First-principles data

Pb3Sn2SSe4 [R3m] | r2SCAN meta-GGA (remark: doubtful: the gap is so narrow that the bands may be inverted) | electron effective mass 0.11 m_e
orthorhombic Pt7Ni5 [Pmm2], -2% biaxial strain in the (010) plane | HSE06 hybrid DFT | calculated VBM–CBM gap 0.00 eV
monoclinic Y4CoNi3Sn2 [Cm], -0.5% biaxial strain in the (010) plane | DFT (PBEsol) | density of states within about 0.2 eV of the Fermi energy 0.666 states/eV per atom | total energy per atom referenced to zero strain 0.438 meV/atom | mean in-plane normal stress in the tension-positive convention -0.697 GPa
C6H2F4O2 [P21/c], at 2 GPa | rVV10 | calculated VBM–CBM gap 2.64 eV
hexagonal Co7Pd [P-6m2], +1% biaxial strain in the (10-10) plane, other dimensions held | MEAM (force field) | total energy per atom referenced to zero strain 3.897 meV/atom | mean in-plane normal stress in the tension-positive convention 5.144 GPa
C10H6Te2 [P-1], -3.6% biaxial strain in the (001) plane | HSE06+D3 | maximum distance from H to its first-shell neighbors 1.083 Å
rhombohedral HgMg3Se2Te2 [R3m] | r2SCAN meta-GGA | mass density 4.690 g/cc | mean nearest-neighbour (NN) spacing 2.661 Å | lattice parameter a 4.415 Å | lattice parameter c 43.20 Å | mean distance d_avg of the 4 nearest atoms from the Mg site 2.690 Å
tetragonal MgGa2Te4 [I422], at 6 GPa | r2SCAN meta-GGA | lattice parameter a 7.529 Å | lattice parameter c 6.455 Å | mass density 6.119 g/cc | mean nearest-neighbour (NN) spacing 2.679 Å | minimum distance from Te to its nearest neighbors 2.596 Å | maximum distance from Te to its first-shell neighbors 2.596 Å
monoclinic zinc molybdenum oxide (ZnMoO4) [C2/c] | HISS | calculated VBM–CBM gap 4.72 eV; vs experiment: ZnMoO4 (wolframite, P2/c): band gap 3.22 eV
orthorhombic Zr2TiNi4Si4 [Imm2] | r2SCAN meta-GGA | volume 13.7 Å³/atom
orthorhombic Ag3SF2 [Immm] | DFT-LDA (remark: doubtful: it includes the strain energy of another functional's geometry) | E_form -0.73 eV/atom
triclinic AlAsSSe3 [P1], +0.8% uniaxial strain along [010] | PET-MAD-S 1.6 (machine-learned potential) | volume 27.0 Å³/atom